Computed values

Experimentally, undoped Sc2Se3 (Fddd) has a band gap of 2.13 eV. Within LDA, a neutral O interstitial in Sc2Se3 (P-31c) (40-atom cell) is found to have a theoretical largest energy gap near the Fermi level of 0.835 eV and a theoretical HOMO-LUMO gap of 0.835 eV.